DFT results

Calculations on orthorhombic TaFeIr$_6$ (Pmma, orthorhombic) with PET-OMat-S (machine-learned potential) (remark: not the ground state) yield a Voigt–Reuss–Hill shear modulus of 165.7 GPa, an aggregate Young's modulus Y (VRH) of 416.8 GPa, an ω$_{max}$(Γ) of the simulation cell of 210.4 cm^-1, a Poisson's ratio (Hill) of 0.258, a longitudinal acoustic velocity (polycrystalline average) of 5.072 km/s and a shear sound speed (polycrystalline) of 2.897 km/s.